Relaxed structures from a DFT study of interstitial N at the Si core of the 90° Shockley partial in SiC (F-43m)

They can include metastable forms and reference structures, such as a clean host or a free molecule. Learned potentials proposed many of the starting structures, and made any amorphous part.

The defect in the dipole's cell (C288NSi288, charge +2, net moment 1 μB), relaxed in r2SCAN:
577
Lattice="15.0888 -15.1411 0.0158 16.9147 15.1411 -0.0209 0 0 12.3218" pbc="T T T"
Si 19.15 -9.745 0.009
C 8.444 -7.892 0.01
C 13.823 -7.883 0.006
C 19.141 -7.875 0.009
Si 15.608 -7.255 0.008
Si 20.908 -7.255 0.013
C 15.642 -5.363 0.009
C 20.928 -5.384 0.014
Si 22.7 -4.783 0.028
Si 12.087 -4.723 0.004
Si 17.431 -4.735 0.009
C 22.752 -2.9 0.027
C 27.846 -2.914 0.006
C 12.184 -2.821 0.01
C 17.533 -2.846 0.007
Si 14.027 -2.2 0.012
C 14.263 -0.312 0.026
Si 16.082 0.325 0.006
Si 6.025 0.36 0.003
C 16.273 2.211 0.007
C 27.271 2.157 0.002
C 11.084 2.358 0.002
Si 18.081 2.841 0
Si 12.839 2.913 0.007
C 18.153 4.731 0.003
C 23.549 4.676 0.026
C 12.871 4.772 0.013
Si 19.951 5.349 0.005
Si 25.352 5.321 0
Si 9.348 5.402 -0.002
Si 14.637 5.385 0.007
C 9.341 7.249 0.004
C 19.966 7.248 0
C 14.638 7.259 0.009
Si 11.107 7.861 0.025
Si 16.403 7.888 0
Si 21.754 7.875 0.002
C 16.363 9.775 -0.006
C 21.728 9.78 -0.012
Si 12.829 10.359 0.006
Si 18.126 10.404 -0.012
Si 10.939 0.515 0.096
Si 23.545 2.751 0.064
C 11.082 9.72 0.051
Si 24.522 -2.322 0.172
C 25.057 -0.499 0.605
Si 8.844 0.528 1.029
C 26.591 -0.492 1.313
C 9.403 -2.774 1.438
C 13.057 -12.936 1.541
Si 14.816 -12.295 1.545
C 14.741 -10.407 1.546
C 20.039 -10.378 1.539
Si 11.131 -9.809 1.549
Si 16.506 -9.771 1.547
C 11.13 -7.89 1.545
C 16.493 -7.886 1.547
Si 12.929 -7.257 1.548
Si 18.262 -7.252 1.549
C 18.292 -5.372 1.549
C 7.546 -5.32 1.535
Si 9.364 -4.696 1.498
C 20.147 -2.871 1.545
C 3.812 -2.832 1.54
Si 5.587 -2.182 1.538
Si 11.313 -2.168 1.533
Si 16.693 -2.207 1.546
C 22.168 -0.383 1.491
C 5.267 -0.291 1.543
C 16.924 -0.32 1.536
Si 3.444 0.335 1.531
Si 18.757 0.309 1.504
Si 30.175 0.312 1.503
C 3.267 2.224 1.526
C 18.957 2.196 1.533
C 8.474 2.304 1.466
Si 26.27 2.723 1.549
Si 20.795 2.8 1.535
Si 4.988 2.899 1.52
Si 15.426 2.852 1.549
Si 10.213 2.972 1.53
C 15.494 4.737 1.548
C 20.845 4.704 1.543
C 26.245 4.662 1.535
C 10.225 4.807 1.546
Si 6.704 5.393 1.529
Si 17.277 5.367 1.543
C 22.665 7.242 1.544
C 17.289 7.256 1.541
Si 19.069 7.883 1.538
C 13.715 9.753 1.55
C 19.036 9.779 1.53
Si 15.464 10.397 1.535
Si 20.812 10.411 1.527
C 15.373 12.282 1.519
Si 17.11 12.928 1.515
C 16.898 14.821 1.505
C 21.781 -7.892 1.552
Si 7.543 -7.251 1.551
Si 23.548 -7.289 1.559
C 12.962 -5.352 1.55
C 23.542 -5.444 1.564
Si 20.067 -4.754 1.552
Si 25.292 -4.833 1.629
Si 14.77 -4.732 1.551
C 14.871 -2.837 1.556
Si 21.923 -2.272 1.557
Si 26.965 -2.327 1.554
C 11.663 -0.287 1.62
Si 13.463 0.337 1.58
C 13.637 2.224 1.554
Si 22.653 5.319 1.565
Si 11.998 5.395 1.551
C 11.991 7.251 1.562
Si 13.752 7.88 1.55
C 25.263 -2.992 1.717
C 24.384 2.105 1.656
Si 23.918 0.231 1.869
C 8.9 -0.32 2.739
Si 8.548 -2.183 2.989
C 29.283 -0.336 3.004
Si 21.338 0.267 3.021
Si 27.402 0.265 2.959
Si 7.605 2.893 3.028
C 15.721 -12.928 3.083
Si 17.465 -12.285 3.086
C 12.053 -10.424 3.085
C 17.4 -10.404 3.086
Si 13.834 -9.783 3.085
Si 19.152 -9.761 3.085
C 8.441 -7.891 3.091
C 13.824 -7.887 3.086
C 19.135 -7.892 3.088
Si 15.608 -7.257 3.087
Si 20.897 -7.275 3.089
Si 10.235 -7.241 3.082
C 15.644 -5.367 3.088
C 20.904 -5.42 3.091
C 10.252 -5.306 3.07
Si 22.669 -4.844 3.097
Si 6.636 -4.674 3.074
Si 12.076 -4.709 3.089
Si 17.431 -4.737 3.088
C 22.675 -3.02 3.093
C 27.849 -2.9 3.101
C 12.149 -2.801 3.101
C 17.531 -2.85 3.086
C 6.631 -2.72 3.056
Si 2.865 -2.208 3.077
Si 14.015 -2.195 3.097
Si 19.324 -2.226 3.082
C 2.629 -0.312 3.073
C 14.265 -0.307 3.119
C 19.54 -0.338 3.061
Si 0.822 0.322 3.062
Si 16.094 0.326 3.091
Si 5.957 0.448 3.074
Si 10.801 0.424 3.12
C 16.279 2.211 3.085
C 21.657 2.154 3.098
C 27.247 2.162 3.061
C 5.85 2.3 3.064
C 11.01 2.283 3.084
Si 18.087 2.839 3.077
Si 29.034 2.817 3.056
Si 12.802 2.877 3.088
C 12.851 4.749 3.093
C 18.158 4.732 3.081
C 23.546 4.676 3.126
C 7.595 4.76 3.063
Si 25.352 5.319 3.083
Si 9.349 5.407 3.084
Si 14.627 5.372 3.087
Si 19.956 5.351 3.082
C 14.632 7.25 3.088
C 9.339 7.254 3.09
C 19.974 7.256 3.078
Si 11.111 7.855 3.108
Si 16.4 7.884 3.081
Si 21.767 7.889 3.08
C 11.091 9.704 3.133
C 16.361 9.771 3.075
C 21.753 9.81 3.066
Si 12.828 10.363 3.095
Si 18.124 10.402 3.069
C 18.028 12.293 3.057
Si 14.466 12.917 3.052
Si 23.533 2.753 3.185
Si 24.355 -2.346 3.269
N 7.592 0.066 3.342
C 23.842 -0.514 3.733
C 22.302 -0.503 4.407
C 26.735 -0.38 4.544
C 13.043 -12.939 4.617
Si 14.81 -12.3 4.621
C 14.738 -10.41 4.625
C 20.042 -10.375 4.629
Si 11.15 -9.785 4.626
Si 16.504 -9.773 4.625
C 11.14 -7.875 4.621
C 16.49 -7.888 4.627
C 21.784 -7.887 4.627
Si 12.934 -7.25 4.624
Si 18.26 -7.256 4.626
Si 23.549 -7.276 4.645
Si 7.542 -7.245 4.631
C 12.967 -5.35 4.623
C 18.287 -5.378 4.629
C 23.545 -5.426 4.65
C 7.543 -5.309 4.622
Si 20.061 -4.768 4.628
Si 9.353 -4.674 4.618
Si 14.773 -4.731 4.627
C 20.133 -2.895 4.625
C 3.819 -2.83 4.61
C 14.876 -2.84 4.629
C 9.376 -2.714 4.614
Si 21.905 -2.329 4.615
Si 26.96 -2.27 4.631
Si 5.591 -2.16 4.596
Si 16.694 -2.207 4.626
C 5.231 -0.27 4.624
C 16.924 -0.32 4.626
Si 3.439 0.338 4.62
Si 18.737 0.314 4.607
Si 30.153 0.31 4.563
C 3.269 2.227 4.612
C 13.633 2.231 4.632
C 18.945 2.202 4.62
C 8.502 2.373 4.627
Si 20.776 2.816 4.622
Si 26.341 2.804 4.634
Si 4.992 2.902 4.61
Si 15.428 2.853 4.624
Si 10.249 2.975 4.639
C 15.495 4.738 4.627
C 20.839 4.716 4.627
C 26.281 4.708 4.618
C 10.233 4.809 4.628
Si 22.647 5.333 4.647
Si 6.706 5.397 4.602
Si 12.003 5.399 4.637
Si 17.279 5.366 4.622
C 11.995 7.253 4.645
C 17.291 7.256 4.62
C 22.663 7.252 4.626
Si 13.756 7.879 4.631
Si 19.072 7.883 4.617
C 13.72 9.749 4.629
C 19.039 9.78 4.609
Si 15.465 10.4 4.614
Si 20.816 10.414 4.605
C 15.373 12.288 4.598
Si 17.111 12.93 4.594
C 16.893 14.823 4.573
Si 25.302 -4.821 4.687
C 25.278 -2.972 4.741
Si 11.275 -2.155 4.651
C 11.515 -0.254 4.697
Si 13.425 0.356 4.653
Si 8.393 0.587 4.696
C 24.559 2.14 4.74
Si 24.988 0.259 4.953
Si 21.511 0.258 6.05
C 10.266 -5.323 6.147
Si 8.325 -2.164 6.126
C 19.627 -0.34 6.106
C 29.364 -0.338 6.119
Si 0.814 0.323 6.146
Si 27.568 0.264 6.078
C 21.689 2.155 6.139
C 5.894 2.264 6.146
Si 29.045 2.829 6.149
C 7.589 4.809 6.149
C 21.733 9.788 6.15
Si 18.13 10.408 6.149
C 18.037 12.3 6.137
Si 14.472 12.909 6.139
C 15.718 -12.927 6.162
Si 17.462 -12.281 6.161
C 12.057 -10.416 6.167
C 17.401 -10.399 6.165
Si 13.837 -9.779 6.167
Si 19.152 -9.744 6.161
C 8.443 -7.885 6.172
C 13.824 -7.883 6.166
C 19.142 -7.874 6.167
Si 15.608 -7.255 6.167
Si 20.909 -7.253 6.167
Si 10.239 -7.245 6.16
C 15.643 -5.363 6.169
C 20.929 -5.383 6.172
Si 22.7 -4.782 6.188
Si 6.6 -4.706 6.16
Si 12.086 -4.716 6.161
Si 17.432 -4.735 6.168
C 22.752 -2.9 6.188
C 27.847 -2.912 6.167
C 6.53 -2.801 6.151
C 12.179 -2.814 6.161
C 17.534 -2.846 6.166
Si 2.88 -2.203 6.157
Si 14.026 -2.198 6.166
Si 19.335 -2.222 6.157
C 2.636 -0.311 6.163
C 7.829 -0.291 6.161
C 14.267 -0.31 6.17
Si 16.086 0.326 6.157
Si 6.034 0.378 6.16
C 16.275 2.213 6.165
C 27.271 2.157 6.163
C 11.088 2.368 6.183
Si 18.082 2.843 6.159
Si 23.545 2.752 6.225
Si 12.844 2.916 6.179
Si 7.597 2.975 6.165
C 18.155 4.733 6.164
C 23.55 4.679 6.187
C 12.875 4.777 6.177
Si 25.352 5.325 6.162
Si 9.355 5.415 6.166
Si 14.64 5.388 6.17
Si 19.953 5.352 6.165
C 9.344 7.257 6.169
C 14.641 7.262 6.17
C 19.968 7.252 6.161
Si 11.11 7.867 6.188
Si 16.406 7.891 6.162
Si 21.757 7.881 6.163
C 11.084 9.724 6.213
C 16.367 9.778 6.155
Si 12.83 10.362 6.168
Si 24.522 -2.321 6.332
Si 10.914 0.531 6.324
C 25.056 -0.498 6.766
C 26.591 -0.491 7.474
Si 8.817 0.542 7.459
C 9.408 -2.733 7.626
C 13.058 -12.935 7.701
Si 14.816 -12.294 7.703
C 14.742 -10.406 7.705
C 20.038 -10.366 7.697
Si 11.132 -9.807 7.708
Si 16.507 -9.769 7.705
C 11.13 -7.887 7.703
C 16.493 -7.885 7.707
C 21.779 -7.875 7.71
Si 12.929 -7.255 7.706
Si 18.263 -7.251 7.708
Si 23.549 -7.28 7.721
Si 7.545 -7.241 7.714
C 18.292 -5.371 7.708
C 23.543 -5.438 7.726
C 7.55 -5.301 7.699
C 12.963 -5.35 7.707
Si 20.067 -4.753 7.711
Si 9.367 -4.674 7.673
Si 14.771 -4.73 7.709
C 20.147 -2.87 7.705
C 3.827 -2.818 7.705
C 14.872 -2.835 7.711
Si 21.923 -2.272 7.718
Si 26.965 -2.326 7.715
Si 5.605 -2.162 7.711
Si 11.332 -2.159 7.695
Si 16.694 -2.205 7.704
C 22.167 -0.383 7.652
C 5.323 -0.266 7.74
C 16.927 -0.318 7.69
Si 3.457 0.349 7.702
Si 13.497 0.338 7.731
Si 18.759 0.31 7.662
Si 30.175 0.313 7.663
C 3.269 2.231 7.687
C 13.652 2.225 7.716
C 18.96 2.198 7.692
C 8.463 2.347 7.676
Si 26.27 2.724 7.709
Si 20.796 2.802 7.695
Si 4.984 2.914 7.67
Si 15.435 2.855 7.71
Si 10.219 2.977 7.712
C 15.499 4.74 7.71
C 20.847 4.707 7.703
C 26.246 4.664 7.696
C 10.228 4.814 7.715
Si 22.655 5.323 7.726
Si 6.698 5.418 7.687
Si 12.001 5.398 7.716
Si 17.281 5.37 7.705
C 22.668 7.249 7.706
C 11.993 7.254 7.724
C 17.293 7.26 7.703
Si 13.754 7.882 7.712
Si 19.074 7.888 7.699
C 13.717 9.755 7.711
C 19.043 9.786 7.692
Si 15.466 10.398 7.696
Si 20.82 10.422 7.688
C 15.375 12.283 7.68
Si 17.112 12.929 7.675
C 16.898 14.822 7.664
Si 25.293 -4.83 7.79
C 11.729 -0.295 7.766
C 24.384 2.106 7.816
C 25.263 -2.99 7.878
Si 23.918 0.232 8.03
C 9.074 -0.273 9.134
Si 27.401 0.265 9.119
C 15.72 -12.926 9.242
Si 17.463 -12.279 9.245
C 12.054 -10.424 9.244
C 17.399 -10.401 9.246
Si 13.835 -9.782 9.244
Si 19.149 -9.756 9.246
C 13.824 -7.886 9.245
C 19.134 -7.889 9.249
Si 15.608 -7.256 9.247
Si 10.237 -7.241 9.242
C 15.643 -5.365 9.248
C 10.257 -5.308 9.23
Si 6.651 -4.657 9.244
Si 12.081 -4.71 9.248
Si 17.431 -4.736 9.249
C 17.53 -2.848 9.247
C 6.646 -2.677 9.237
Si 2.866 -2.205 9.236
Si 19.323 -2.225 9.243
Si 8.585 -2.126 9.198
C 2.629 -0.31 9.229
C 19.539 -0.337 9.222
C 29.281 -0.335 9.163
Si 0.817 0.325 9.22
Si 21.337 0.267 9.182
C 11.022 2.248 9.241
C 16.288 2.212 9.246
C 27.247 2.163 9.221
C 5.838 2.343 9.227
Si 18.091 2.841 9.238
Si 29.034 2.818 9.215
Si 7.588 2.972 9.204
C 18.161 4.734 9.242
C 7.582 4.812 9.224
Si 25.353 5.32 9.243
Si 9.348 5.418 9.249
Si 14.627 5.37 9.249
Si 19.959 5.355 9.243
C 14.632 7.248 9.249
C 19.978 7.262 9.239
Si 16.4 7.884 9.242
Si 21.772 7.896 9.242
C 16.362 9.772 9.236
C 21.763 9.824 9.229
Si 18.125 10.404 9.229
C 18.029 12.295 9.217
Si 14.466 12.918 9.212
C 8.443 -7.889 9.251
Si 20.895 -7.267 9.251
C 20.903 -5.415 9.253
Si 22.669 -4.84 9.259
C 22.674 -3.017 9.254
C 27.85 -2.9 9.262
C 12.161 -2.806 9.259
Si 14.024 -2.193 9.256
C 14.292 -0.308 9.276
Si 16.106 0.325 9.25
Si 10.884 0.368 9.284
Si 5.955 0.508 9.308
C 21.657 2.154 9.259
Si 23.534 2.754 9.346
Si 12.806 2.868 9.251
C 12.851 4.743 9.254
C 23.547 4.678 9.287
C 9.34 7.262 9.252
Si 11.111 7.858 9.269
C 11.092 9.706 9.294
Si 12.829 10.363 9.256
Si 24.355 -2.345 9.431
C 23.841 -0.513 9.894
Si 8.151 0.529 10.488
C 22.301 -0.502 10.568
C 26.734 -0.38 10.705
Si 30.149 0.31 10.722
C 8.441 2.326 10.739
C 16.887 14.823 10.73
C 13.042 -12.938 10.777
Si 14.808 -12.298 10.782
C 14.737 -10.409 10.786
C 20.036 -10.367 10.794
Si 11.151 -9.787 10.786
Si 16.503 -9.772 10.788
C 11.142 -7.88 10.779
C 16.49 -7.887 10.789
C 21.78 -7.876 10.793
Si 12.935 -7.252 10.785
Si 18.259 -7.255 10.789
Si 23.548 -7.273 10.807
Si 7.544 -7.247 10.792
C 12.969 -5.351 10.785
C 18.286 -5.378 10.791
C 23.544 -5.424 10.811
C 7.55 -5.311 10.784
Si 20.06 -4.767 10.792
Si 25.301 -4.82 10.848
Si 9.365 -4.683 10.782
Si 14.774 -4.731 10.789
C 20.133 -2.894 10.788
C 3.811 -2.832 10.772
C 14.878 -2.839 10.793
C 9.4 -2.743 10.782
Si 21.905 -2.328 10.776
Si 26.96 -2.27 10.792
Si 5.582 -2.172 10.768
Si 11.298 -2.164 10.815
Si 16.695 -2.206 10.789
C 5.204 -0.289 10.795
C 16.924 -0.319 10.792
Si 3.414 0.347 10.776
Si 13.454 0.344 10.813
Si 18.736 0.314 10.77
C 3.261 2.231 10.772
C 13.642 2.225 10.792
C 18.946 2.203 10.783
Si 20.776 2.816 10.784
Si 26.341 2.803 10.795
Si 4.981 2.914 10.788
Si 10.209 2.924 10.775
Si 15.432 2.852 10.785
C 15.496 4.737 10.788
C 20.84 4.716 10.788
C 26.281 4.707 10.778
C 10.218 4.778 10.781
Si 22.648 5.333 10.808
Si 6.699 5.413 10.772
Si 11.992 5.383 10.795
Si 17.28 5.366 10.783
C 11.989 7.242 10.805
C 17.291 7.256 10.781
C 22.665 7.253 10.787
Si 13.751 7.873 10.791
Si 19.072 7.882 10.779
C 13.717 9.745 10.789
C 19.038 9.779 10.769
Si 15.463 10.397 10.774
Si 20.815 10.412 10.767
C 15.37 12.286 10.758
Si 17.108 12.929 10.754
C 25.278 -2.971 10.902
C 11.598 -0.274 10.855
C 24.559 2.14 10.901
Si 24.988 0.258 11.114
C 7.782 -0.308 12.12
Si 21.51 0.258 12.212
Si 27.567 0.263 12.239
C 15.714 -12.927 12.322
Si 17.458 -12.281 12.329
C 12.056 -10.417 12.328
C 17.399 -10.399 12.328
Si 13.836 -9.779 12.329
Si 10.242 -7.256 12.32
C 10.272 -5.344 12.306
Si 6.597 -4.719 12.322
C 6.52 -2.821 12.308
Si 2.87 -2.209 12.317
Si 8.314 -2.173 12.252
Si 19.334 -2.223 12.32
C 2.619 -0.315 12.316
C 19.626 -0.341 12.269
C 29.364 -0.339 12.28
Si 0.803 0.323 12.303
C 21.689 2.154 12.3
C 5.879 2.251 12.307
Si 29.045 2.828 12.311
Si 7.586 2.95 12.286
C 7.583 4.793 12.304
C 18.03 12.296 12.297
Si 14.471 12.908 12.3
